{"formula": "β-Si3N4", "case": "defect pair of a missing N atom and Ge at the Si position, charge -2, spin 1/2, on the N site with 3 Si at a mean 1.74 Å, about Cs symmetry, nucleus: Si with 3 N at 1.75 to 1.80 Å and 1 Ge at 2.43 Å, 2.43 Å from the atom with the most spin, mean of 2 alike", "xc": "r²SCAN on HSE06 geometries", "remark": "the isotropic part lacks core polarization", "²⁹Si isotropic hf coupling (Axx + Ayy + Azz)/3 [MHz]": -158, "²⁹Si anisotropic HFCC A_aniso (A∥ = A_iso + 2A_aniso) [MHz]": -11.0}
{"formula": "α-quartz SiO2", "case": "defect pair of N at the O position and C at the Si position, charge 0, spin 1/2, about C1 symmetry, nucleus: Si with 3 O at 1.61 to 1.62 Å and 1 N at 1.74 Å, 1.74 Å from the atom with the most spin", "xc": "r²SCAN on HSE06 geometries", "remark": "the isotropic part lacks core polarization", "²⁹Si isotropic hf coupling (Axx + Ayy + Azz)/3 [MHz]": 42.1, "²⁹Si anisotropic HFCC A_aniso (A∥ = A_iso + 2A_aniso) [MHz]": -0.99}
{"formula": "Si", "case": "substitutional Zn, charge 0, spin 1, about C3v symmetry, nucleus: Si with 4 Si at 2.36 to 2.37 Å, 5.94 Å from the atom with the most spin, mean of 6 alike", "xc": "r²SCAN on HSE06 geometries", "remark": "the ground state is unsure; sensitive to the k-mesh; the isotropic part lacks core polarization", "²⁹Si isotropic hf coupling (Axx + Ayy + Azz)/3 [MHz]": -7.19, "²⁹Si anisotropic HFCC A_aniso (A∥ = A_iso + 2A_aniso) [MHz]": -2.23}
{"formula": "4H-SiC", "case": "defect pair of an interstitial F atom and B at the C position, 4H polytype, charge +1, spin 1/2, on the quasi-cubic site of C, about Cs symmetry, nucleus: Si with 3 C at 1.84 to 1.87 Å and 1 B at 2.08 Å, 2.08 Å from the atom with the most spin", "xc": "DD-PBE0 on HSE06 geometries", "remark": "the isotropic part lacks core polarization", "²⁹Si isotropic hf coupling (Axx + Ayy + Azz)/3 [MHz]": -30.0, "²⁹Si anisotropic HFCC A_aniso (A∥ = A_iso + 2A_aniso) [MHz]": -27.8}